Calculated properties

trirutile LiFe2F6 (space group No. 102) / r2SCAN+U / Fe–F nearest-neighbor distance: 1.93 angstrom / Li–F nearest-neighbor distance: 1.99 angstrom